First-principles data

Within BEEF-vdW on rev-vdW-DF2 geometries, an ordered monolayer of the carboxylic acid C12H24O3 (R-COOH → RCOO* + H*, R = 11-hydroxyundecyl, H* on a surface anion) on wurtzite ZnO, clean (10-10) surface (packing density 3.98 molecules/nm², 2 per supercell) (remark: not checked against measurements) is found to have an energy of reaction per attached molecule starting from the unfunctionalised substrate and the gas (negative if downhill) of -2.46 eV.
Within optB88-vdW on rev-vdW-DF2 geometries, an ordered monolayer of the thiol C12H26S (R-SH → RS* + ½ H2, R = dodecyl) on bare Ni(111) (5.5 molecules per nm², 2 per cell) (remark: not checked against measurements; not fully relaxed) is found to have an energy of reaction per attached molecule starting from the unfunctionalised substrate and the gas (negative if downhill) of -3.00 eV.
Within optB88-vdW on rev-vdW-DF2 geometries, an ordered monolayer of the amine C12H27N (R-NH2 → RNH2*, R = dodecyl) on clean silver (111) surface (packing density 5.56 molecules/nm², 2 per supercell) (remark: not checked against measurements; not every molecule is bonded to the surface) is found to have an energy of reaction per attached molecule starting from the unfunctionalised substrate and the gas (negative if downhill) of -1.95 eV.
Within rev-vdW-DF2, an ordered monolayer of the phosphonic acid C7H9O3P (R-PO(OH)2 → RPO3H* + ½ H2, R = benzyl) on clean tantalum (110) surface (packing density 5.21 molecules/nm², 2 per supercell) (remark: not checked against measurements) is found to have an energy of reaction per attached molecule starting from the unfunctionalised substrate and the gas (negative if downhill) of -2.86 eV, an energy change per unit area on reaction of the gas with the uncoated surface (negative if energy is released) of -14.9 eV/nm² and a work function of the surface without the monolayer of 5.00 eV.
Within BEEF-vdW on rev-vdW-DF2 geometries, an ordered monolayer of the amine C6H7N (R-NH2 → RNH2*, R = phenyl) on clean rhodium (111) surface (packing density 4.6 molecules/nm², 2 per supercell) (remark: not checked against measurements; not every molecule is bonded to the surface) is found to have an energy of reaction per attached molecule starting from the unfunctionalised substrate and the gas (negative if downhill) of -0.66 eV.
An ordered monolayer of the thiol C6H6S (R-SH → RS* + ½ H2, R = phenyl) on clean copper (110) surface (packing density 3.72 molecules/nm², 1 per supercell) was studied in r²SCAN+rVV10 on rev-vdW-DF2 geometries (remark: not checked against measurements; without the metal adatoms that real thiolates bind; a thicker slab binds a little more weakly), where its energy of reaction per attached molecule starting from the unfunctionalised substrate and the gas (negative if downhill) equals -2.16 eV.